## a-HfO2 surface, F surface density 6.7 nm⁻², ligand transfer F* + Al(CH3)3 → CH3* + AlF(CH3)2, which hands CH3 to a top Hf atom (originally bonded to 5 F and 1 O), lateral cell area of 1.19 nm²
r²SCAN+rVV10 results
remark: this method missed its lab check on barriers; a higher saddle may lie on the way; a lower path may exist; one patch of a glass that a learned potential made; the surface is metastable, as it has a lower form
activation barrier relative to the adsorbed state: 0.50 eV
E_TS − E_separated reactants: -0.74 eV
E_TS − E_products(ads): 0.76 eV
max_(i<j) (E_j − E_i) along the reaction path, including desorption: 1.67 eV